DFT results

Compound & Space group & System & Theory & Remark & Highest Γ-point phonon frequency [1/cm] \\
\hline
GaAlAu$_4$Mg$_2$Ca$_2$ & C222 & -1.5% biaxial strain in the (010) plane & PBEsol & without LO-TO splitting & 335 \\